DFT results

| Compound | Space group | Theory | Atomic volume [Å^3/atom] |
|---|---|---|---|
| Sr₄CrFeO₆ | C2/m, #12 | MACE-MPA-0 (machine-learned potential) | 15.6 |